{"formula": "step in which adsorbed Ta(CH₃)₃Cl₂ and adsorbed SiH₃ react to give adsorbed Ta(CH₃)₃Cl and adsorbed SiH₃Cl on Si-terminated TaSi₂(101̄2)", "xc": "rev-vdW-DF2", "remark": "further bonds break past the saddle", "transition-state Ta–Cl bond length for the bond being broken [Å]": 3.98, "Cl-Si separation at the saddle point for the nascent bond [Å]": 2.41, "rigid-slab imaginary frequency at the first-order saddle point, given as a positive number [cm^-1]": 75, "Bader charge on the adsorbate in the transition state (net) [e]": -1.27, "zero-point vibrational energy correction to the forward reaction barrier [eV]": -0.04}
{"formula": "clean W(110)", "case": "reaction [I]* + HfCl4 → Cl* + [I]HfCl3* at a full inhibitor layer of iodoethane (bound by EtI → C2H4* + I* + ½ H2; 2.7 per nm²), less one molecule per cell,, 1.48 nm² cell", "xc": "optB88-vdW//r2SCAN+rVV10", "remark": "not checked against measurements; the reference layer relaxed to a lower form", "apparent barrier (transition state vs. separated reactants) [eV]": -1.37, "activation barrier from the adsorbed state [eV]": 0.24, "reaction energy before product desorption, relative to the separated reactants [eV]": -1.93, "reaction energy between isolated reactants and isolated products [eV]": 1.20}
{"formula": "zinc-blende Si₀.₅Ge₀.₅", "case": "(Hᵢ–Ga_Si) defect complex, an ordered alloy, in its lowest form at each charge", "xc": "HSE06", "remark": "not checked against measurements", "V_rel (q = 0) [Å3]": 12.8, "min. slope of formation energy vs. (001) biaxial tensile strain across orientational variants of the defect, charge 0 [meV/%]": -90, "(dE_f/dε_∥)_max over orientations, (001) biaxial strain, tension positive, q = 0 [meV/%]": -84, "lowest slope of formation energy vs. tensile strain among defect orientations, uniaxial stress along [110], charge 0 [meV/%]": -54, "strain derivative of the defect formation energy for uniaxial stress along [110] (tensile strain positive), charge state 0, maximum over defect orientations [meV/%]": -33}
{"formula": "alpha-Al₂O₃", "sg": "R3̄c, rhombohedral", "case": "(Hᵢ–Si_Al) defect complex, in its lowest form at each charge", "xc": "HSE06", "remark": "not checked against measurements", "change in defect formation energy at -1.5% volumetric strain under hydrostatic deformation, charge state 0 [meV]": 151, "change in defect formation energy at +1.5% volumetric strain under hydrostatic deformation, charge state 0 [meV]": -158, "strain-induced shift in formation energy under -2% in-plane biaxial strain on (001), charge state q = 0 [meV]": 607, "strain-induced shift in formation energy under +2% in-plane biaxial strain on (001), charge state q = 0 [meV]": -576, "strain-induced shift in formation energy for the lowest-energy defect orientation, uniaxial stress along [100], -1% strain, q = 0 [meV]": 39, "strain-induced shift in formation energy for the lowest-energy defect orientation, uniaxial stress along [100], +1% strain, q = 0 [meV]": -211}
{"formula": "substitutional Ta at a top-layer Si site of the Si-terminated IrSi(011) surface", "case": "axes b < a < c", "xc": "rev-vdW-DF2", "remark": "this method missed its lab check on pure metals", "Ta_Si defect formation energy with chemical potentials from solid Ta and solid Si [eV]": 1.40}
{"formula": "interstitial H in a non-crystalline In-Ga-Zn mixed oxide (In:Ga:Zn = 2:2:1 by moles of metal)", "case": "mean over samples, Fermi level at the conduction band minimum, against ½H2", "xc": "r2SCAN", "remark": "a learned potential made the glass; not checked against measurements", "defect formation energy at the lowest-energy site, q = +1 [eV]": -1.25, "formation energy at the most stable site in charge state -1 (hydride only at charge -1) [eV]": 0.72}
{"formula": "bare Ru(0001)", "case": "C atom (bonded to 3 H and N; one of 6 alike) of intact adsorbed HfCp(NMe2)3, coverage 0.99 per nm²", "xc": "PBEsol ΔSCF on r2SCAN+rVV10 geometries", "remark": "its lab check passed, but had no case like this", "Fermi-referenced C 1s XPS binding energy calibrated to a single measured peak [eV]": 285.47}
{"formula": "anatase TiO₂ with 1 Ti replaced by Si in a supercell of 8 formula units", "case": "(001) film at -2% biaxial strain, space group P-42m, the ideal anatase cell's axes a ≤ b", "xc": "PBEsol on r2SCAN+rVV10 geometries", "remark": "not checked against measurements; its symmetry isn't settled", "⟨Z*_aa⟩ of O [e]": -3.04, "bb component of the Born effective charge tensor averaged over O sites [e]": -3.04, "mean oxygen Born dynamical charge along c [e]": -2.65}
{"formula": "substitutional Ag at a lattice site 4.6 Å below the stepped Ir(211) surface", "xc": "rev-vdW-DF2", "remark": "this method missed its lab check on pure metals", "Ag_Ir defect formation energy with chemical potentials from solid Ag and solid Ir [eV]": 1.55}
{"formula": "substrate-free HfO₂ film 8 cation layers thick, cut parallel to the (112) plane of the tetragonal P42/nmc crystal", "case": "indexed on a 3.6 × 3.6 × 5.2 Å cell, with 1 × (3 O replaced by 2 N) on each face per 36 Å² cell", "xc": "HSE06 on r2SCAN+rVV10 geometries", "remark": "not checked against measurements; the film left that phase as it relaxed, and what it became depends on the search", "slab excess energy over the bulk crystal and isolated NH₃ and H₂O at 0 K, divided by the combined area of both faces [J m⁻²]": 3.046, "total energy referenced to the monoclinic (P21/c) bulk crystal and isolated NH₃ and H₂O at T = 0 K [meV per cation]": 1019.0, "total energy change from the clean film per replacement of 3 O by 2 N, with NH₃ uptake and H₂O release (exothermic if negative) [eV]": 3.085, "absolute value of the vacuum-level discontinuity across the film [eV]": 0.03}
{"formula": "a Si vacancy near the interface of SiO2 on Si(001) (model 3)", "case": "2.0 Å into the Si from interface 2, at a site bonded to 4 Si", "xc": "HSE06", "remark": "one site in one model; one charge is only metastable; the defect moves or rebonds away from this site; includes a wider rearrangement of the stack; not converged with the cell's size; this method missed its lab check", "defect level (0/-1) above E_V of a-SiO₂ [eV]": 5.66, "energy from the 0/-1 transition level up to the amorphous SiO₂ CBM [eV]": 1.81, "0/-2 trap level above the silicon valence band edge [eV]": 1.48, "separation of the Si conduction-band bottom from the 0/-2 charge-state transition level, E_CBM − ε [eV]": -0.35, "defect level (0/-2) above E_V of a-SiO₂ [eV]": 5.63, "energy from the 0/-2 transition level up to the amorphous SiO₂ CBM [eV]": 1.84}
{"formula": "H/Ge(001)-(2×1)", "case": "reaction Ge2H6(g) + H* → GeH3* + GeH4(g) (exchange with a surface group; the molecule's Ge atom gives one of its own H atoms to the leaving group, and takes the surface's) at a surface Ge atom, 2.56 nm² cell", "xc": "RPBE//r2SCAN+rVV10", "remark": "not checked against measurements", "adsorption energy before reaction (negative if bound) [eV]": 0.38, "energy of the separated products relative to the separated reactants [eV]": -0.11, "product-complex energy relative to the separated reactants (products adsorbed, not yet desorbed) [eV]": 0.08, "desorption energy of the gaseous product [eV]": -0.19}
{"formula": "β-Si3N4(0001) with 6.0 OH and 6.0 NH per nm²", "case": "tricarbonyl(trimethylenemethane)ruthenium adsorbed, 1.50 nm² cell", "xc": "r2SCAN+rVV10", "remark": "the slab has a lower form", "minimum interatomic distance between O of the adsorbed molecule and H of the substrate surface [Å]": 2.45, "net Bader charge of the adsorbed molecule [e]": -0.01}
{"formula": "CoSi2", "sg": "Fm-3m", "case": "Pd on Si's site", "xc": "r2SCAN + defect scattering theory", "remark": "not checked against measurements", "residual resistivity per atomic percent in the dilute limit [μΩ cm per at.%]": 26.3}
{"formula": "AlCl₃ + bare siloxane-terminated α-quartz SiO₂(0001) system", "case": "coverage 0.70 per nm², intact", "xc": "r2SCAN+rVV10", "remark": "not checked against measurements", "adsorption energy relative to ½ Al₂Cl₆ [eV]": -0.03}
{"formula": "the reaction C2H6* → 2 CH3* on Si-terminated hexagonal MoSi2(10-11)", "xc": "RPBE//rev-vdW-DF2", "remark": "not checked against measurements", "reaction energy relative to isolated adsorbed species, without coadsorbate interactions [eV]": -0.31}